DFT results

Hf1 S2 Te2 Zr1, 2D form | DFT-r2SCAN (remark: doubtful) | electron work function 5.06 eV